First-principles data

## La6MgGe2Se14 [P3, #143]
r2SCAN+rVV10 and r2SCAN results
remark: signs depend on the cell's orientation
piezoelectric tensor component e11: 0.01 C m⁻²
piezoelectric tensor component e14: 0.02 C m⁻²
piezoelectric tensor component e15: 0.20 C m⁻²
piezoelectric tensor component e22: -0.02 C m⁻²
piezoelectric tensor component e31: 0.45 C m⁻²
piezoelectric tensor component e33: -0.65 C m⁻²